Computed values

With transition-state theory on optB88-vdW//r2SCAN+rVV10, we obtain for the reaction [CHO2]* + Ru(tmm)(CO)3 → [CHO2]Ru(tmm)(CO)2* + CO (Ru(tmm)(CO)3 = tricarbonyl(trimethylenemethane)ruthenium) at a full inhibitor layer of HCOOH (bound by HCOOH → CHO2* + ½ H2; 6.7 per nm²) on clean Cu(111) (1.48 nm² supercell, gas pressure 10 Pa) (remark: not checked against measurements; with estimated vibrations) a kB T² d ln k_des/dT for the gaseous product at 250 °C of 0.27 eV and a lg(k_des/s⁻¹) for gaseous product desorption, T = 250 °C of 11.9.
With transition-state theory on optB88-vdW//r2SCAN+rVV10, we obtain for the reaction Mo(CO)3(cht·H)* + H2 → MoH(CO)3* + cht·H2 on methylated amorphous SiO2 (a model of SiOCH), with 2.8 Si-CH3 and 1.4 OH per nm², carrying the product of O-H* + Mo(cht)(CO)3 → O-Mo(CO)3(cht·H)* (1.45 nm² supercell, gas pressure 10 Pa) (remark: not checked against measurements; one patch of a glass that a learned potential made; the precursor's own reaction is doubtful; the slab may have a lower form; with estimated vibrations) a kB T² d ln k_des/dT for the gaseous product at 250 °C of 1.00 eV and a lg(k_des/s⁻¹) for gaseous product desorption, T = 250 °C of 9.9.